DFT results

formula & system & method & result \\
\hline
methanol molecule adsorbed on the clean (110) surface of RuO$_{2}$ & intact molecule, surface coverage 0.85 nm^-2 & rev-vdW-DF2 & shortest bond from adsorbate O to surface Ru 2.14 angstrom \\
atomic O adsorbed on Ru(0001) precovered with 1.3 dmpd per nm² & 1.59 nm² cell, dmpd: 2,4-dimethylpentadienyl & rev-vdW-DF2 & shortest O–Ru bond length between adsorbate and surface 2.00 angstrom \\
O$_{3}$ adsorbed on the clean RuAl(110) surface & coverage 1.00 per nm², reacted: split into 3 × O (on Al and Ru), 2 O-O bonds opened & r2SCAN+rVV10 & shortest bond from adsorbate O to surface Ru 2.01 angstrom; shortest bond from adsorbate O to surface Al 1.77 angstrom \\